| crystal | symmetry | system | method | remark | result |
|---|---|---|---|---|---|
| (001) Al2Mg3Zn9 surface | Immm | d_slab = 11.7 Å | PBEsol | - | DOS near EF (about ±0.2 eV) 0.322 states/eV per atom |
| BaO2 | Cmce | neutral Ba vacancy (site 1 of 2), 24-atom cell, O-rich | HSE06 | doubtful: it includes the strain energy of another functional's geometry | defect formation energy 1.45 eV |
| CoIr2Ni | - | (100) slab, thickness of about 7 Å, with substitution of the outermost Co by Fe | r2SCAN | doubtful | magnetization M 0.95 Bohr magnetons per atom |
| AlCCrHf | P-6m2 | - | r2SCAN+rVV10 | - | DOS near EF (about ±0.4 eV) 0.355 states/eV per atom; spin polarization near the Fermi level 13.07 %; largest on-site spin moment 1.946 μB |